First-principles data

| Crystal | System | Functional | Remark | Result |
|---|---|---|---|---|
| otherwise H-saturated Ge(001)(2×1) | reaction Cl* + H* → HCl(g) (recombinative desorption) at the two atoms of one dimer (Ge-Cl and Ge-H), 2.56 nm² supercell | r2SCAN+rVV10 | - | ZPE(separated products) − ZPE(initial state) -0.06 eV |
| Si3N4 (amorphous, surface NH2: 4.3 nm⁻², surface NH: 4.3 nm⁻²) | etch step (*N)3SiF + HF(g) → (*N)2SiF2 + *NH (HF breaking the Si-N back bond), reacting Si: initial d(Si-F) = 1.61 Å, d(Si-N) = 1.74, 1.74, 1.75 Å, 1.75 Å bond broken, 1.16 nm² supercell | r2SCAN+rVV10 | its edge-sharing tetrahedra may be unusually reactive; one patch of a glass that a learned potential made; one site of one small amorphous model; the surface is metastable, as it has a lower form | ZPE correction to the reaction energy (separated reactants → product) 0.16 eV |
| Ru(0001) clean surface | reaction MoO2Cl2 → MoOCl2* + O* (dissociative adsorption), 1.01 nm² supercell | r2SCAN+rVV10 | other bonds change too | zero-point energy correction to the reaction energy from the separated reactants to the product 0.01 eV |
| clean Al(111) surface | etch step CCl4(g) → CCl3 (near the surface, with no covalent bond to it) + Cl (on 1 Al) (CCl4 breaking its C-Cl bond), 1.10 nm² supercell | r2SCAN+rVV10 | the path was followed in a higher electronic state | zero-point energy correction to the reaction energy, from separated reactants to product -0.03 eV |
| amorphous-phase HfSiO4 | reaction Si-O + H2O → Si-OH + H-O of one molecule with one Si-O bond, for a representative 1.61 Å bond between the Si under attack (bound to 4 O) and the leaving-group O (bound to 1 Si and 2 Hf, at 96° and 159° to the bond) | r2SCAN+rVV10 | a learned potential made the glass; other bonds change too; the attacked bond doesn't fully break | ΔE_ZPE for the reaction (starting from the free gas and the empty glass) 0.13 eV |
| amorphous Zr2Al2O7 | reaction Zr-O + H2O → Zr-OH + H-O of one molecule with one Zr-O bond, at one 2.23 Å bond picked for a low transition state, with the attacked Zr bonded to 7 O, and the leaving O to 3 Zr at angles of 87° and 146° to the bond | r2SCAN+rVV10 | a learned potential made the glass; other bonds change too; the molecule falls apart with no barrier | ΔE_ZPE for the reaction (starting from the free gas and the empty glass) 0.16 eV |
| Au(111) with a terrace F density of 7.7 per nm² | etch step *AuF2 + *F → AuF3(g) (the Au is an adatom, and takes F from the terrace), 1.16 nm² supercell | r2SCAN+rVV10 | - | zero-point contribution to ΔE_rxn to the separated products -0.01 eV |
| amorphous SiO2 with 4.1 Si-CH3 per nm² | etch step (*O)3Si(CH3) + HF(g) → (*O)2SiF(CH3) + *OH (HF breaking the Si-O back bond), at the Si that starts bonded to O at 1.62, O at 1.64, O at 1.67 and C at 1.85 Å, whose 1.62 Å bond breaks, 1.45 nm² cell | r2SCAN+rVV10 | may include the release of crowding strain; one patch of a glass that a learned potential made; one site of one small amorphous model | ZPE correction to the reaction energy (separated reactants → product) 0.07 eV |
| otherwise clean silicon (001)-2×1 surface with one gallium atom just beneath the site | reaction Cl* + H* → HCl(g) (recombinative desorption) at neighbouring atoms of two dimers in one row (Si-Cl and Si-H), 2.36 nm² supercell | r2SCAN+rVV10 | - | ZPE(separated products) − ZPE(initial state) -0.08 eV |
| 2×1-reconstructed Si(001) with rebonded SB steps, otherwise H-terminated | reaction GeH2(g) → GeH2* (addition to dangling bonds; the Ge atom bridges the two sites) at the two atoms of the upper terrace's last dimer (bare Si and bare Si), 4.73 nm² supercell | r2SCAN+rVV10 | - | zero-point energy correction to the reaction energy from the separated reactants to the product 0.14 eV |
| Si0.5Ge0.5(100)-(2×1) with one H per dimer atom | etch step (*Ge)2(*GeH)SiH + H2O2(g) → (*Ge)2SiH(OH) + *GeH(OH) (H2O2 breaking the Si-Ge dimer bond), 1.22 nm² cell, Si site starting with one 1.49 Å bond to H and 2.38, 2.39 and 2.44 Å bonds to Ge | r2SCAN+rVV10 | one random arrangement of the alloy | zero-point energy correction to the reaction energy, from separated reactants to product 0.06 eV |
| SiBCN glass (H atomic fraction 8%, model stoichiometry Si28B24N54C8H10) | reaction Si-N + H2O → Si-OH + H-N of one molecule with one Si-N bond, at one 1.81 Å bond picked for a low product, with the attacked Si bonded to 4 N, and the leaving N to 2 B and 1 Si at angles of 98° and 110° to the bond | r2SCAN+rVV10 | the glass is a bond-switching model; this glass's gap and easiest reactions may be those of defects; the molecule splits at another bond first | ΔE_ZPE for the reaction (starting from the free gas and the empty glass) 0.14 eV |
| H12Si108 model of a-Si:H with 10% H | reaction Si-H + H2 → Si-H + H2 of one molecule with one Si-H bond, at one 1.49 Å bond picked as typical, with the attacked Si bonded to 1 H and 3 Si, and the leaving H to 1 Si | r2SCAN+rVV10 | a learned potential made the glass; some cells of the glass have a lower form; an exchange, so it measures only a rearrangement of the glass | reaction zero-point correction ΔZPE (vs. free gas and empty glass, by-product outgassed) 0.00 eV |
| (010) surface of fluorinated β-Ga2O3, 11.6 F atoms/nm² | ligand transfer F* + Ga(CH3)3 → CH3* + GaF(CH3)2, which hands CH3 to a top Ga atom (originally bonded to 3 F and 2 O), 1.37 nm² supercell | r2SCAN+rVV10 | the product has a lower form; the surface is metastable, as it has a lower form | change in zero-point energy from the separated reactants to the separated products 0.02 eV |
| hydrogenated amorphous silicon carbonitride (SiCN:H) with 39% H (modelled as Si36N22C28H54) | reaction Si-H + H2 → Si-H + H2 of one molecule with one Si-H bond, at one 1.49 Å bond picked as typical, with the attacked Si bonded to 1 H, 1 N and 2 C, and the leaving H to 1 Si | r2SCAN+rVV10 | the glass is a bond-switching model; an exchange, so it measures only a rearrangement of the glass | reaction zero-point correction ΔZPE (vs. free gas and empty glass, by-product outgassed) 0.00 eV |
| GaN(10-10), outermost Ga atoms each bonded to one NH2, outermost N atoms each bonded to one H | reaction N-GaMe2* + H → N-GaMe* + CH4 (ligand's removal by a hydrogen atom; following N-H* + GaMe3 → N-GaMe2* + CH4; the grafted Ga is bonded to one N and one NH2 of the surface), 0.99 nm² supercell | r2SCAN+rVV10 | - | zero-point correction to ΔE_rxn, from the separated reactants to the separated products 0.22 eV |
| CuCl2(001) | ligand transfer Cl* + H(Me2amd) → Me2amd* + HCl (Me2amd = N,N'-dimethylacetamidinate), which hands Me2amd to a top Cu atom (originally bonded to 4 Cl), 1.67 nm² supercell | r2SCAN+rVV10 | a lower magnetic state may exist; a surface atom is also pulled from its site; its electronic state is in doubt; the product has a lower form | change in zero-point energy from the separated reactants to the separated products -0.18 eV |
| monoclinic HfO2(001) after amination, with 3.8 bridging NH2 and 3.8 bridging OH per nm² | etch step *Hf + *NH2 + HF(g) + HF(g) → *Hf-F + HF(g) + NH3(g) (HF turning NH2 into NH3, with a second HF as the proton's relay), 1.06 nm² supercell | r2SCAN+rVV10 | the surface is metastable, as it has a lower form | change in zero-point energy from the separated reactants to the separated products 0.00 eV |
| amorphous-phase Al3O3N | reaction Al-N + H2O → Al-OH + H-N of one molecule with one Al-N bond, at a representative 1.78 Å Al–N bond, with the attacked Al coordinated by 2 O and 2 N, and the leaving N by 4 Al at 94°, 110° and 116° to that bond | r2SCAN+rVV10 | a learned potential made the glass; other bonds change too; the attacked bond doesn't fully break | ΔE_ZPE for the reaction (starting from the free gas and the empty glass) 0.14 eV |
| amorphous-phase InGaZnO4 | reaction Ga-O + HF → Ga-F + H-O of one molecule with one Ga-O bond, at one 1.92 Å bond picked as typical, with the attacked Ga bonded to 5 O, and the leaving O to 1 Ga, 2 Zn and 1 In at angles of 102°, 105° and 109° to the bond | r2SCAN+rVV10 | a learned potential made the glass; other bonds change too; the molecule falls apart with no barrier; the attacked bond doesn't fully break; includes a lasting rearrangement of the glass | ΔE_ZPE for the reaction (starting from the free gas and the empty glass) 0.10 eV |
| bare MgO(100) | etch step PF3(g) → F (on 2 Mg) + PF2 (on 2 Mg and 1 O) (PF3 breaking its P-F bond), 1.41 nm² cell | r2SCAN+rVV10 | the product is barely a minimum | ZPE correction to the reaction energy (separated reactants → product) 0.02 eV |
| bare rutile TiO2(110) | reaction Hf(NMe2)4 → Hf(NMe2)3* + NMe2* (dissociative adsorption), 1.15 nm² supercell | r2SCAN+rVV10 | sensitive to the slab's thickness | zero-point energy correction to the reaction energy from the separated reactants to the product -0.01 eV |
| monoclinic ZrO2(001) with a bridging hydroxyl coverage of 7.5 OH/nm² | reaction O-H* + O-Hf(NMe2)3* → (O)2Hf(NMe2)2* + HNMe2 (later ligand exchange; following O-H* + Hf(NMe2)4 → O-Hf(NMe2)3* + HNMe2; the grafted Hf is bonded to two O and one OH of the surface), 1.07 nm² supercell | r2SCAN+rVV10 | other bonds change too | ZPE(separated products) − ZPE(initial state) 0.03 eV |
| hydroxylated hexagonal-phase La2O3 (0001) (OH coverage = 10.0 nm⁻²) | reaction OH* + MeSO3H → O3SMe* + H2O (surface group's replacement), 1.20 nm² supercell | r2SCAN+rVV10 | the product isn't quite the equation's | zero-point correction to ΔE_rxn, from the separated reactants to the separated products -0.04 eV |
| Ta(110) clean surface | reaction RuCp2 → Ru(C5H5)* + C5H5* (dissociative adsorption), 1.23 nm² supercell | r2SCAN+rVV10 | - | zero-point energy correction to the reaction energy from the separated reactants to the product -0.14 eV |
| W(110) with a terrace O density of 0.9 per nm² | etch step *WO + *O → WO2(g) (the W is an adatom, and takes O from the terrace), 1.13 nm² supercell | r2SCAN+rVV10 | - | zero-point contribution to ΔE_rxn to the separated products -0.04 eV |
| 4H-SiC(000-1) with single-bilayer steps and hydrogen passivation everywhere but the reaction site | reaction C2H4(g) → C2H4* (addition to dangling bonds; one C atom bonds to each site) at an atom of a step's edge and the lower terrace's nearest (bare Si and bare C), 2.62 nm² supercell | r2SCAN+rVV10 | - | zero-point energy correction to the reaction energy from the separated reactants to the product 0.18 eV |
| amorphous-phase MgSiO3 | reaction Si-O + H2O → Si-OH + H-O of one molecule with one Si-O bond, at one 1.55 Å bond of the attacked SiO4 unit, selected for low transition-state energy, the leaving O bridging 1 Si and 1 Mg at an angle of 151° | r2SCAN+rVV10 | a learned potential made the glass; other bonds change too; the attacked bond doesn't fully break | ΔE_ZPE for the reaction (starting from the free gas and the empty glass) 0.14 eV |
| amorphous-phase SrTiO3 | reaction Ti-O + H2O → Ti-OH + H-O of one molecule with one Ti-O bond, attack on Ti with 5 O ligands, at one bond of length 1.8 Å selected for a low TS, leaving O attached to 1 Ti and 3 Sr at 100°, 100° and 106° relative to the bond | r2SCAN+rVV10 | a learned potential made the glass; other bonds change too; the attacked bond doesn't fully break | ΔE_ZPE for the reaction (starting from the free gas and the empty glass) 0.12 eV |
| InF3(01-12) | ligand transfer F* + AlCl(CH3)2 → Cl* + AlF(CH3)2, which hands Cl to a top In atom (originally bonded to 6 F), 1.17 nm² supercell | r2SCAN+rVV10 | other bonds change too | change in zero-point energy from the separated reactants to the separated products 0.00 eV |
| Rh(111) with a terrace F density of 1.0 per nm² | etch step *RhF2 + *F → RhF3(g) (the Rh is an adatom, and takes F from the terrace), 0.99 nm² supercell | r2SCAN+rVV10 | a structure isn't fully relaxed; r2SCAN+rVV10's magnetism here may be an artefact; the open-shell product is less sure | zero-point contribution to ΔE_rxn to the separated products -0.02 eV |
| SiOCN glass (H atomic fraction 11%, model stoichiometry Si40O40N18C10H14) | reaction Si-C + NH3 → Si-NH2 + H-C of one molecule with one Si-C bond, at one 1.98 Å bond picked for a low transition state and for a low product, with the attacked Si bonded to 2 O, 1 N and 1 C, and the leaving C to 2 H and 2 Si at angles of 97°, 109° and 140° to the bond | r2SCAN+rVV10 | the glass is a bond-switching model | ΔE_ZPE for the reaction (starting from the free gas and the empty glass) 0.10 eV |